Formula; Functional; Remark; Result
tetragonal Ga2AsP(112) [zincblende (110)]/cubic BP(110) interface; r2SCAN+rVV10 with HSE06 band edges; -; "valence offset (film less substrate) -0.03 eV; conduction offset (film less substrate) -0.22 eV"
tetragonal AgLaOS(001) with a tetragonal Ta2B(001) overlayer; r2SCAN+rVV10; -; "shortest distance across 2.74 Å; interface dipole 1.73 eV"
amorphous Al0.8Ti0.2O1.6 on GaN; r2SCAN with hybrid band edges; a learned potential made the glass; hole barrier 1.333 eV
GaN–Al0.9Zr0.1O1.13N0.28 interface; dielectric-dependent PBE0; a learned potential made the glass; calculated insulator gap 5.845 eV
amorphous Hf0.9La0.1O1.95 on 4H-SiC; r2SCAN with hybrid band edges; a learned potential made the glass; hole barrier 2.17 eV
tetragonal AgAlSe2(103)/tetragonal CuAlTe2(103) interface, fit 3; r2SCAN+rVV10 with HSE06 band edges; not checked against measurements; "valence offset (film less substrate) -0.98 eV; conduction offset (film less substrate) -0.78 eV"
hexagonal Ta2GaC(0001) contact on trigonal CaI2(0001); r2SCAN+rVV10 with HSE06 band edges; this method failed a lab check: a barrier's change between two metals on one substrate; "electron barrier 1.25 eV; hole barrier 3.03 eV"
Zn0.4375Cd0.125Mg0.4375S0.125Se0.8125Te0.0625/MgSe heterojunction, (001) orientation, at the in-plane lattice constant of InP; HSE06 + spin-orbit coupling; -; "electron barrier from the first layer into the second 0.410 eV; hole barrier from the first layer into the second 0.701 eV; calculated first layer's gap 2.412 eV; calculated second layer's gap 3.524 eV"